Simulation summary

amorphous InGaZnO4, Ga atom (bonded to 5 O; to 6 O without the defect; 2.75 Å from the defect) at interstitial H (charge -1; as a hydroxyl; nearest metals Ga at 2.2 Å, Zn at 2.3 Å, Ga at 2.7 Å, Ga at 2.7 Å and In at 3.0 Å) / r²SCAN (remark: not checked against measurements; a learned potential made the glass; metals trap two of the electrons, and in HSE06 such forms are almost never as stable as charge +1; without the cell's charged background, about 0.2 eV higher per unit of positive charge; with the core hole its sign may differ) / initial-state Ga 1s core-level binding energy shift relative to the Ga average in the defect-free film 0.11 eV / initial-state Ga 1s core-level binding energy shift relative to the same atom in the defect-free structure 0.09 eV